Calculated properties

tetragonal Pb3Hg2S5 (I4/mmm, tetragonal)
functional: AM05
remark: doubtful: the gap is so narrow that the bands may be crossed or inverted
computed E_g^dir: 0.700 eV

tetragonal BaNa2HfSe4 (I-42m, tetragonal)
functional: PET-OMAD-S (machine-learned potential)
remark: without LO-TO splitting
ω_max(Γ): 232 cm^-1

orthorhombic GeSiC (Ima2, orthorhombic), at 3 GPa
functional: r²SCAN
computed band gap: 0.00 eV

orthorhombic Ga4AlInN6 (Cmmm, orthorhombic), +0.8% uniaxial strain along [001]
functional: r²SCAN
computed band gap: 0.65 eV

hexagonal Ir4Co5Ni (P-6m2, hexagonal)
functional: MS-B86bl
computed band gap: 0.00 eV

tetragonal MnIrCoAl (P4/nmm, tetragonal), +2.4% uniaxial strain along [001], other dimensions held
functional: HSE
computed band gap: 0.00 eV

alpha-titanium
functional: GGA-PBEsol
density of states within about 0.2 eV of the Fermi energy: 1.131 states/eV per atom
Fermi velocity averaged over the Fermi surface: 2.700 10⁵ m/s
Hill shear modulus: 44.89 GPa
Hill-averaged Young's modulus: 119.6 GPa
elastic tensor component C11: 178.4 GPa
elastic tensor component C12: 92.98 GPa
expt.: shear modulus 43.8 GPa (293 K), Young's modulus 110 GPa (approximate), C11 162.4 GPa (α, hexagonal close-packed, single crystal, 298 K, adiabatic), C12 92 GPa (hcp)

orthorhombic In3Ga2P3Sb2 (Imm2, orthorhombic)
functional: HSE
computed band gap: 0.51 eV